| compound | theory | remark | E$_{TS}$ − E$_{IS}$, with the reactants adsorbed separately as the initial state [eV] |
|---|---|---|---|
| surface reaction MoO(OH)I$_{2}$(ads) + H(ads) → MoOI$_{2}$(ads) + H$_{2}$O(ads) on Mo(110) | rev-vdW-DF2 | this method missed its lab check; only an estimate, as no saddle converged; further bonds break past the saddle | 1.35 |